Calculations on C4TaZr3 (Pm-3m) with GGA-PBEsol (remark: doubtful) yield a ΔE_mix vs. Fm-3m ZrC and Fm-3m TaC of -14.65 meV per atom.